Computed values

1. a-In-Zn-O (cation ratio In:Zn = 2:1), O atom (bonded to 4 In; 2.76 Å from the defect) (the higher in coupling of 2 such) at an O vacancy (charge +2; the missing O was bonded to 4 In; nearest metals In at 2.3 Å, In at 2.4 Å, In at 2.5 Å, In at 2.8 Å and Zn at 3.4 Å): HSE06 on r²SCAN geometries (remark: such values missed their lab check; a learned potential made the glass) quadrupole coupling C_Q of ¹⁷O -1.68 MHz
2. O-site F in amorphous In-Zn mixed oxide ([In]:[Zn] = 1:5), site: O, original first shell: 3 Zn at 2.02/2.04/2.05 Å + 1 In at 2.30 Å: r2SCAN (remark: a learned potential made the glass; not checked against measurements; one site in one model) Fermi level, counted upwards from the conduction band minimum, at which the ion takes two electrons and parts into a neutral O vacancy and a distant ion (charge +1) 0.92 eV